Relaxed structures from a DFT study of the reaction CH3OH* → CH2OH* + H* on Mo(321) precovered with 9.0 CO per nm²

They can include metastable forms and reference structures, such as a clean host or a free molecule. Learned potentials proposed many of the starting structures, and made any amorphous part.

A slab (C10Mo66O10), relaxed in rev-vdW-DF2 with the first 30 atoms held:
86
Lattice="9.9571 0 0 -1.9914 11.1768 0 0 0 25" pbc="T T F"
Mo 0 0 6
Mo 7.966 1.863 6
Mo 5.974 3.726 6
Mo 3.983 5.588 6
Mo 1.991 7.451 6
Mo 0 9.314 6
Mo 2.987 0.532 6.841
Mo 0.996 2.395 6.841
Mo 8.961 4.258 6.841
Mo 6.97 6.121 6.841
Mo 4.978 7.983 6.841
Mo 2.987 9.846 6.841
Mo 5.974 1.065 7.683
Mo 3.983 2.927 7.683
Mo 1.991 4.79 7.683
Mo 0 6.653 7.683
Mo 7.966 8.516 7.683
Mo 5.974 10.379 7.683
Mo 8.961 1.597 8.525
Mo 6.97 3.46 8.525
Mo 4.978 5.322 8.525
Mo 2.987 7.185 8.525
Mo 0.996 9.048 8.525
Mo -0.996 10.911 8.525
Mo 3.983 0.266 9.366
Mo 1.991 2.129 9.366
Mo 0 3.992 9.366
Mo 7.966 5.854 9.366
Mo 5.974 7.717 9.366
Mo 3.983 9.58 9.366
Mo 6.962 0.794 10.17
Mo 4.992 2.652 10.184
Mo 3.002 4.509 10.198
Mo 0.994 6.375 10.2
Mo -0.994 8.253 10.184
Mo 6.957 10.111 10.191
Mo 0.01 1.317 11.03
Mo 4.034 6.909 11.046
Mo 0 10.644 11.025
Mo 7.992 3.195 11.059
Mo 6.027 5.043 11.065
Mo 2.034 8.761 11.075
Mo 2.993 1.82 11.934
Mo 1.015 3.688 11.928
Mo -0.94 5.594 11.931
Mo 7.011 7.436 11.898
Mo 5.02 9.3 11.899
Mo 2.994 11.16 11.859
Mo 4.08 4.149 12.639
Mo 7.991 0.53 12.7
Mo 6.027 2.273 12.73
Mo 2.105 6.016 12.726
Mo 0.078 7.966 12.68
Mo 7.969 9.784 12.701
Mo 2.967 8.534 13.538
Mo 9.031 2.985 13.6
Mo 0.923 1.012 13.691
Mo 6.946 4.728 13.673
Mo 4.949 6.658 13.668
Mo 0.917 10.385 13.674
Mo 3.837 10.899 14.244
C 9.11 0.039 14.449
Mo 2.08 3.591 14.386
C 3.427 5.35 14.383
C 1.41 7.282 14.363
Mo 7.94 7.38 14.372
C -0.704 9.293 14.435
Mo 3.933 1.829 14.489
Mo -0.085 5.711 14.514
Mo 5.782 9.421 14.522
C 5.643 3.309 14.556
C 6.692 5.808 15.325
C 4.673 7.666 15.336
C 1.854 10.876 15.301
C 8.927 3.895 15.357
C 1.135 1.819 15.488
O 3.027 4.984 15.557
O 1.053 7.018 15.59
O -1.12 8.843 15.559
O 6.794 10.817 15.64
O 5.098 3.124 15.68
O 4.618 0.335 16.089
O 7.022 6.427 16.317
O -0.764 4.553 16.352
O 4.807 8.299 16.36
O 1.393 2.427 16.486
